We ran AM05 on In2Pd (P4/mmm) and found that its Debye temperature (elastic) is 193.7 K.
We ran DFT (PBEsol) on RbTe4TlY2 (P-6m2) and found that its Debye temperature (elastic) is 180.4 K.
We ran DFT (PBEsol) on BeCd2S8Zn5 (R3m) and found that its Debye temperature (elastic) is 322.1 K.
When Ba2Cu2STe2 (C2/m) is calculated with PET-OMAD-S (machine-learned potential), the Debye temperature (elastic) is 178.9 K.
When CsKTl2O2 (Cm) is calculated with DFT (PBEsol), the Debye temperature (elastic) is 147.6 K.
We ran DFT (PBEsol) on Cd3S4SeZn2 (R3m) and found that its Debye temperature (elastic) is 242.3 K.
When SrNb2O6 (C2/m) is calculated with HSE06 hybrid DFT, the Debye temperature (elastic) is 439.5 K.
We ran r2SCAN meta-GGA on BaCu2 (P6/mmm) and found that its Debye temperature (elastic) is 208.8 K.
We ran DFT (PBEsol) on AlAs6Ga4In (P3m1) and found that its Debye temperature (elastic) is 313.2 K.
We ran DFT (PBEsol) on Al2AsGa2Sb3 (P3m1) and found that its Debye temperature (elastic) is 274.6 K.
When N4Si2SrZn (I-4) is calculated with DFT (PBEsol), the Debye temperature (elastic) is 548.3 K.
When Ca2F2Se (I4/mmm) is calculated with DFT (PBEsol), the Debye temperature (elastic) is 353.7 K.
When SbTe5 (P2/m) is calculated with DFT-LDA, the Debye temperature (elastic) is 146.9 K.
When Al2GaPt (Cmcm) is calculated with DFT (PBEsol), the Debye temperature (elastic) is 279.7 K.
We ran DFT-LDA on BeNaP (P4/nmm) and found that its Debye temperature (elastic) is 560.0 K.
When AlY2Zn (P4/mmm) is calculated with HSE06 hybrid DFT, the Debye temperature (elastic) is 353.4 K.
We ran DFT (PBEsol) on Ag2Pb2S3 (C2/m) and found that its Debye temperature (elastic) is 170.5 K.
We ran DFT (PBEsol) on PbZrO3 (Imma) and found that its Debye temperature (elastic) is 408.2 K.
When W2VSi6 (Fmmm) is calculated with DFT (PBEsol), the Debye temperature (elastic) is 637.7 K.
When Bi2O6Se (Ccce) is calculated with DFT (PBEsol), the Debye temperature (elastic) is 326.8 K.
When Cl4CsK2Li (Cmmm) is calculated with DFT (PBEsol), the Debye temperature (elastic) is 195.9 K.
When Ga4P2AsSb (Pmm2) is calculated with PET-MAD-S 1.6 (machine-learned potential), the Debye temperature (elastic) is 337.7 K.
When GaIr2Zr (I4/mmm) is calculated with DFT (PBEsol), the Debye temperature (elastic) is 315.3 K.
We ran DFT (PBEsol) on MoRu2Si (P4/mmm) and found that its Debye temperature (elastic) is 535.4 K.